Simulation summary

At the ωB97X-D3(BJ) level, gaseous NbO(OMe)3⁻ (doublet, anion of: trimethoxooxoniobium) shows a ZPE correction of 3.420 eV. At the ωB97X-D3(BJ) level, gaseous GeH3(SiMe3)⁺ (doublet, cation of: (trimethylsilyl)germane) shows a ZPE correction of 3.635 eV. According to ωB97X-D3(BJ), gaseous C3F6⁺ (doublet, cation of: hexafluoropropene) has a ZPE correction of 0.955 eV. According to ωB97X-D3(BJ), gaseous OsO2F (name: fluorodioxoosmium) has a ZPE correction of 0.217 eV. According to ωB97X-D3(BJ), gaseous Ca(O2CH)⁻ (singlet, anion of: (formato)calcium) has a ZPE correction of 0.614 eV, a lowest harmonic vibrational wavenumber of 179 1/cm and a highest harmonic frequency of 2940 1/cm. At the ωB97X-D3(BJ) level, gaseous SbH(NHMe)2⁻ (doublet, anion of: hydridobis(methylamido)antimony) (remark: the ion is at best metastable) shows a ZPE correction of 3.045 eV. At the ωB97X-D3(BJ) level, gaseous FeH(CO)3 (name: tricarbonylhydridoiron) shows a ZPE correction of 0.870 eV, a lowest harmonic vibrational wavenumber of 82 1/cm and a highest harmonic frequency of 2208 1/cm. At the ωB97X-D3(BJ) level, gaseous HCNH (name: iminomethyl radical) shows a ZPE correction of 0.709 eV. At the ωB97X-D3(BJ) level, gaseous Sn(SH)⁻ (triplet, anion of: (sulfanyl)tin) shows a ZPE correction of 0.220 eV. At the ωB97X-D3(BJ) level, gaseous Fe(O2CH) (name: (formato)iron) (remark: a ground state's spin is unsure) shows a ZPE correction of 0.632 eV, a lowest harmonic vibrational wavenumber of 222 1/cm and a highest harmonic frequency of 3081 1/cm. At the ωB97X-D3(BJ) level, gaseous HfCl (name: hafnium monochloride) shows a ZPE correction of 0.024 eV and a harmonic vibrational frequency of 384 1/cm. According to ωB97X-D3(BJ), gaseous Pt(cod)⁺ (doublet, cation of: (1,5-cyclooctadiene)platinum) has a ZPE correction of 5.013 eV. According to ωB97X-D3(BJ), gaseous Sb(SiH3) (name: (silyl)antimony) has a ZPE correction of 0.668 eV, a lowest harmonic vibrational wavenumber of 334 1/cm and a highest harmonic frequency of 2238 1/cm. At the ωB97X-D3(BJ) level, gaseous YH(NHMe)2 (name: hydridobis(methylamido)yttrium) shows a ZPE correction of 3.020 eV. According to ωB97X-D3(BJ), gaseous CHClI (name: chloroiodomethyl radical) has a ZPE correction of 0.401 eV. According to ωB97X-D3(BJ), gaseous Rh(PF3)2⁻ (singlet, anion of: bis(trifluorophosphine)rhodium) has a ZPE correction of 0.535 eV.